At the r²SCAN level, BaF2 (barium difluoride) (#225) (fluorite-type structure, in shear on (001) along [100], other stresses relaxed) (remark: past the first instability in r2SCAN) shows a lowest phonon frequency (over a small supercell's wavevectors without the translations, negative if imaginary, at 31.5% shear strain) of -0.95 THz and a lowest phonon frequency (over a small supercell's wavevectors without the translations, negative if imaginary, at 35% shear strain) of -1.53 THz.
At the RPBE//rev-vdW-DF2 level, the reaction SiIN(CH3)2* → SiN(CH3)2* + I* on Si/Ti-terminated Ti5Si3(0001) (remark: not checked against measurements; the program warned about an electronic state) shows a reaction energy (each species adsorbed separately) of -0.83 eV.
According to optB88-vdW//rev-vdW-DF2, HCO adsorbed on Ir(111) precovered with 7.8 Cl per nm² (1.03 nm² cell) (remark: the same calculation in rev-vdW-DF2 missed its lab check on clean surfaces; the layer rearranges into a higher form than its reference, and a lower one may exist; the search may have missed a lower arrangement of the layer) has a formation energy (against CH4(g), H2O(g) and H2(g)) of 1.76 eV and a change in adsorption energy from the clean surface (positive if weaker) of 0.67 eV.
According to r²SCAN, Sn hopping between interstitial positions in 3C-gallium monophosphide (path: the lowest for long-range travel, charge +2) (remark: a rival form or path lies close; not checked against measurements) has a migration volume (positive if pressure raises the barrier) of -0.5 Å³, a slope of the migration barrier with tensile biaxial strain in the (001) plane (minimum over orientations) of -19 meV/%, a slope of the migration barrier with tensile biaxial strain in the (001) plane (maximum over orientations) of 48 meV/%, a slope of the migration barrier with tensile strain under uniaxial stress along [110] (minimum over orientations) of -16 meV/% and a slope of the migration barrier with tensile strain under uniaxial stress along [110] (maximum over orientations) of 45 meV/%.
At the level of a mean-field microkinetic model on optB88-vdW//rev-vdW-DF2 (worse than guessing on published processes), thermal ALD of Ru on Ru(10-11) from Ru(EtCp)2, then O2 (doses: 10 Pa for 2 s then 100 Pa for 10 s, with 5 s purges) (remark: this model missed its lab check; the model has no sink for the precursor's carbon, so any that stays limits growth; saturation is unsure, as dense layers rebuild the surface; self-limited growth) shows a net Ru growth per cycle (200 °C) of 0.56 atoms/nm², a net Ru growth per cycle (300 °C) of 1.2 atoms/nm² and a net Ru growth per cycle (400 °C) of 1.1 atoms/nm².
According to r2SCAN on HSE06 geometries, Al substituting for Si adjacent to Al substituting for Si in zircon (ZrSiO4) (charge -1, spin 1/2, about Cs symmetry, nucleus: O with 1 Al at 1.73 Å and 2 Zr at 2.05 to 2.20 Å, 2.78 Å from the atom with the most spin, mean of 2 alike) (remark: this charge is never the stable one; in a test radical the isotropic part was over 25% off the all-electron value) has an isotropic ¹⁷O hyperfine coupling a of -7.92 MHz and an axial ¹⁷O hyperfine coupling b (A∥ = a + 2b) of -9.98 MHz.
At the rev-vdW-DF2 level, the band of the Ga-O stretch of O bonded to Ga and Si (one mode per cell) at the reacting site before the step O-SiH2(NEt2)* + H2O → O-SiH2(OH)* + HNEt2 (earlier: SiH2(NEt2)2 binds at O-H and loses NEt2 as HNEt2) on amorphous InGaZnO4 with 6.9 OH/nm² (1.2 nm² cell) (remark: one small patch, and a learned potential made the glass) shows a mean length of the stretching bonds of 1.817 Å.
According to r²SCAN, a Zn atom (bonded to 4 O at 1.88 to 2.17 Å) (the lower in coupling of 2 such) in indium zinc oxide (amorphous, 1 In per 5 Zn) (defect-free, quenched sample 4) (remark: such values missed their lab check; a learned potential made the glass) has a quadrupole coupling C_Q of ⁶⁷Zn of -37.1 MHz and a field-gradient asymmetry η of 0.86.
According to HSE06 on r2SCAN geometries, an H atom (neighbours Ga at 1.70 Å (which has 4 O), Ga at 1.71 Å (2 O); nearest O at 2.37 and 2.58 Å) at an O vacancy holding one H (charge 0; as H on metal; the missing O was bonded to 3 Ga; nearest metals Ga at 1.9 Å, Ga at 2.2 Å, Ga at 2.3 Å, Ga at 3.0 Å and Ga at 3.5 Å) in Ga2O3 (amorphous) (remark: not checked against measurements; a learned potential made the glass; this form is never the stable one in HSE06) has an isotropic ¹H hyperfine coupling of 93 MHz, a principal ¹H hyperfine value (smallest in size) of 88.0 MHz, a principal ¹H hyperfine value (middle in size) of 90.0 MHz and a principal ¹H hyperfine value (largest in size) of 102 MHz.
At the RPBE + harmonic transition-state theory on rescaled r2SCAN geometries and vibrations level, Cl migration by the interstitial mechanism in Nb4N3 (I4/mmm) (on the way Cl takes a site of N and pushes that atom out, in the fastest direction, along [001], under 1 bar each of HCl and H2, as if the solution stayed dilute and no compound formed) (remark: not checked against measurements; the small cell strains the saddle, raising its energy; a lower path may have been missed) shows a log10 of the permeability in atoms/(m s) (100 °C) of -86.5, a log10 of the permeability in atoms/(m s) (400 °C) of -40.2 and a log10 of the permeability in atoms/(m s) (800 °C) of -18.7.
According to r²SCAN, an extra Ni atom in amorphous SiO2 of low density (charge +2, Fermi level at mid-gap, mean over cells' lowest sites) (remark: not checked against measurements; the glass is a bond-switching model) has a solution energy (against bulk Ni) of 4.44 eV and a solution energy (against a free Ni atom) of -0.16 eV.
According to PBEsol ΔSCF on r2SCAN+rVV10 geometries, a Ti atom (bonded to 4 Cl, and to O of the surface) of intact adsorbed TiCl4 on bare monoclinic HfO2(001) (coverage 0.95 per nm²) (remark: its lab check passed, but had no case like this; the surface is metastable, as it has a lower form; its calibration, in a metal, may not carry over; at best metastable, as a reacted form is lower; less sure, as electrons probably drifted into a level that the hole pulls down; less sure for a transition metal in a compound) has a core-level Ti 2p3/2 binding energy (from the vacuum level of the adsorbate-free surface, calibrated to one measured line) of 463.06 eV.
According to r²SCAN, an O atom (bonded to 3 In and 1 Zn; 2.88 Å from the defect) at interstitial H (charge -1; as H on metal; nearest metals In at 1.7 Å, Zn at 2.2 Å, Ga at 3.0 Å, In at 3.1 Å and In at 3.5 Å) in amorphous mixed oxide of indium, gallium and zinc in the atomic proportions 10:1:1 (remark: not checked against measurements; a learned potential made the glass; usually not the lowest form at this charge; includes a lasting rearrangement of the glass; without the cell's charged background, about 0.2 eV higher per unit of positive charge; with the core hole its sign may differ) has an initial-state O 1s binding-energy shift (relative to its element's mean in the defect-free film) of 0.00 eV and an initial-state O 1s binding-energy shift (relative to the same atom without the defect) of -0.07 eV.
According to LC-ωPBE-D3(BJ)/SMD//B3LYP-D4, the solution-phase (water) oxidation of the Si-C bond of Si(OSiH3)(OH)2-CH3, a low-k organosilicate cluster model, by HO2⁻ (3 further explicit waters, etchant at 1 mol/L, multistep oxidation) (remark: this method missed its lab check) has a Gibbs energy barrier at 25 °C (largest rise from the reactants or any minimum reached first) of 158.9 kJ/mol and a log10 of the Eyring rate per bond in s⁻¹ (25 °C, 1 mol/L of etchant) of -15.0.
According to DD-r2SCAN, F substituting for O adjacent to F substituting for O in theta-aluminium oxide (#12) (in its lowest form at each charge) (remark: the pair may not be bound; not checked against measurements) has a transition level above valence band (+2/0) of 6.64 eV, a pressure coefficient of the transition level's height above the valence band (+2/0) of 8 meV/GPa and a pressure coefficient of the transition level's depth below the conduction band (+2/0) of 37 meV/GPa.
At the rev-vdW-DF2 level, NHN(ads) on Rh(100) (remark: this method missed its lab check) shows a formation energy (against NH3(g) and H2(g)) of 0.75 eV.